First-principles data

compound & symmetry & case & method & average electron effective mass [m0] & measured \\
\hline
MgCd2ZnS4 & Pmmm & - & r2SCAN & 0.23 & - \\
Na2PbO2 & C2/c & - & SCAN & 0.68 & - \\
Bi1 O6 Pb2 Ta1 & I4/m, tetragonal & - & LDA & 0.38 & - \\
orthorhombic tridymite (silica) & C222$_{1}$, orthorhombic & +3% biaxial strain in the (100) plane & PBE & 0.57 & SiO2 (amorphous): electron mass = 0.5 m_e (film, tunnelling effective mass, thermally grown thin oxide, Fowler-Nordheim tunnelling) \\
Ge3 Si11 & Imm2, orthorhombic & at 6 GPa & r²SCAN+rVV10 & 0.28 & - \\
Na3OCl & Pm-3m & -2% biaxial strain in the (111) plane & PBEsol & 0.35 & - \\
Al4 As4 In3 P3 & R3m, rhombohedral & +1.6% biaxial strain in the (0001) plane & PBE & 0.08 & - \\
Bi2 Ge1 Sb2 Te7 & P3m1, trigonal & -1.5% biaxial strain in the (0001) plane & rev-vdW-DF2 & 0.11 & - \\
cubic GeTiO$_{3}$ & - & - & r2SCAN & 0.29 & - \\
Cd4 S3 Se2 Zn1 & R3m, rhombohedral & +2.4% biaxial strain in the (0001) plane & r2SCAN & 0.13 & - \\
lithium metaborate (LiBO$_{2}$) & P2$_{1}$/c, monoclinic & - & r2SCAN & 0.63 & - \\
tantalum pentoxide (Ta$_{2}$O$_{5}$) & Pmmn, orthorhombic & +1.5% uniaxial strain along [001] & PBEsol & 0.47 & - \\